We ran DFT-r2SCAN on Ba2InGaO5 [Imma] and found that its density is 6.33 g/cm³, its energy above competing phases is -27 meV/atom and its cohesive energy is 5.09 eV/atom.
We ran DFT-r2SCAN on niobium triselenide (NbSe₃) [P2₁/m, No. 11] and found that its density is 6.20 g/cm³, its energy above competing phases is 33 meV/atom, its cohesive energy is 4.25 eV/atom and its states at Fermi level is 0.29 per eV per atom. Experimentally, NbSe3 (monoclinic, Pm) has a density of 6.406 g/cm³.
We ran r2SCAN+rVV10 on BaCaSn [Pnma, No. 62] and found that its density is 4.37 g/cm³, its energy above competing phases is -58 meV/atom and its cohesive energy is 3.48 eV/atom.
When Ca₃H₄O₅ [R3̄m, No. 166] is calculated with r2SCAN+rVV10, the density is 2.58 g/cm³, the energy above competing phases is 9 meV/atom and the cohesive energy is 4.77 eV/atom.
When CaCuN [P4/mmm, No. 123] is calculated with DFT-r2SCAN, the density is 4.26 g/cm³, the energy above competing phases is 89 meV/atom, the cohesive energy is 4.16 eV/atom and the states at Fermi level is 0.15 per eV per atom.
We ran DFT-r2SCAN on Li₂S₂Ti [P3̄m1, No. 164] and found that its density is 2.67 g/cm³, its energy above competing phases is 145 meV/atom and its cohesive energy is 4.17 eV/atom.
When NaCaBS3 [P-6] is calculated with r2SCAN+rVV10, the density is 2.28 g/cm³ and the cohesive energy is 4.48 eV/atom.
When ordered Cd₀.₅Zn₀.₅Te [R3m, No. 160] is calculated with r2SCAN+rVV10, the density is 5.74 g/cm³, the energy above competing phases is 21 meV/atom and the cohesive energy is 2.51 eV/atom.
We ran DFT-r2SCAN on γ-zirconium monohydride [P4₂/mmc, No. 131] and found that its density is 5.84 g/cm³, its energy above competing phases is -11 meV/atom, its cohesive energy is 4.50 eV/atom and its states at Fermi level is 0.43 per eV per atom.
We ran optB86b-vdW on Mg2C2AsN3 [C2] and found that its density is 2.01 g/cm³ and its energy above competing phases is 441 meV/atom.
We ran r2SCAN+rVV10 on AuCaP₂Zn₂ [P6₃/mmc, No. 194] and found that its density is 6.25 g/cm³, its cohesive energy is 3.37 eV/atom and its states at Fermi level is 0.112 per eV per atom.
We ran DFT-PBE on LaSnBi [Cmcm] and found that its density is 8.17 g/cm³, its energy above competing phases is -6 meV/atom, its cohesive energy is 4.05 eV/atom and its states at Fermi level is 0.42 per eV per atom.
When HPSi₂ [Pnma, No. 62] is calculated with DFT-r2SCAN, the density is 1.97 g/cm³, the energy above competing phases is 35 meV/atom and the cohesive energy is 3.82 eV/atom.
When LaSbSe [P4/nmm, No. 129] is calculated with DFT-r2SCAN, the density is 6.65 g/cm³, the energy above competing phases is -106 meV/atom, the cohesive energy is 4.76 eV/atom and the states at Fermi level is 0.09 per eV per atom.
We ran DFT-r2SCAN on Nb₄SnW₅ [R3̄m, No. 166] (without spin polarization) and found that its density is 13.66 g/cm³, its cohesive energy is 6.88 eV/atom and its states at Fermi level is 0.59 per eV per atom.
When GaInYb [P6₃mc, No. 186] is calculated with BEEF-vdW, the density is 8.05 g/cm³ and the states at Fermi level is 0.31 per eV per atom.
When Ge2Te3I4 [R-3m] is calculated with r2SCAN+D4, the density is 5.32 g/cm³ and the energy above competing phases is 35 meV/atom.
When CaRbSb [P4/nmm, No. 129] is calculated with DFT-r2SCAN, the density is 3.33 g/cm³, the energy above competing phases is -109 meV/atom and the cohesive energy is 2.79 eV/atom.
When lead(II) metavanadate (PbV₂O₆) [C2/m, No. 12] is calculated with r2SCAN+rVV10, the density is 5.83 g/cm³, the energy above competing phases is 24 meV/atom and the cohesive energy is 5.66 eV/atom. Experiment gives PbV2O6 (Pnma) a density of 5.88 g/cm³.
We ran DFT-r2SCAN on Be₂N₃Ta [P3̄m1, No. 164] and found that its density is 7.23 g/cm³, its energy above competing phases is 175 meV/atom and its cohesive energy is 6.05 eV/atom.
When thallium tetrafluoroaluminate (TlAlF₄) [I4/mcm, No. 140] is calculated with DFT-r2SCAN, the density is 6.19 g/cm³, the energy above competing phases is -20 meV/atom and the cohesive energy is 4.79 eV/atom. In experiments on TlAlF4 (tetragonal, P4/mmm), the density is 6.09 g/cm³.
When LiLaCdSb2 [Cmc21] is calculated with r2SCAN+rVV10, the density is 6.10 g/cm³, the energy above competing phases is 35 meV/atom and the cohesive energy is 3.40 eV/atom.
When BiBrCaO₂ [P2₁/m, No. 11] is calculated with r2SCAN+rVV10, the density is 5.80 g/cm³, the energy above competing phases is 22 meV/atom and the cohesive energy is 4.53 eV/atom.
We ran DFT-r2SCAN on F₆HN [I4̄m2, No. 119] and found that its density is 2.08 g/cm³, its energy above competing phases is 29 meV/atom and its cohesive energy is 2.17 eV/atom.